[mBEEF] high-pressure clinoenstatite (MgSiO3), +2% biaxial strain in the (100) plane (remark: doubtful): photon energy at which the absorption coefficient reaches 10 μm⁻¹ = 7.452 eV